Simulation summary

* amorphous Al₂O₃ surface with OH at an areal density of 7.2 nm⁻², C atom (bonded to 3 H and C; one of 3 alike) of intact adsorbed GaEt3, coverage 0.90 per nm²: r²SCAN+rVV10 (remark: one small patch, and a learned potential made the glass; the surface is metastable, as it has a lower form) shortest C–H bond length 1.09 angstrom, largest bond length d(C–H) 1.10 angstrom, C–C bond length 1.54 angstrom, vertical offset Δz from the highest non-H atom of the pre-adsorption surface 1.0 angstrom